gaseous Sb(NMe2), name: (dimethylamido)antimony by CCSD(T)//ωB97X-D3(BJ) (remark: not checked against measurements) -> anion vertical detachment energy 1.06 eV
gaseous FeI2(CO)3, name: tricarbonyldiiodoiron by r2SCAN-D4//ωB97X-D3(BJ) (remark: not checked against measurements; the double hybrid and the other functionals disagree; probably a little low, as the bonds to iodine come out too short) -> anion vertical detachment energy 3.53 eV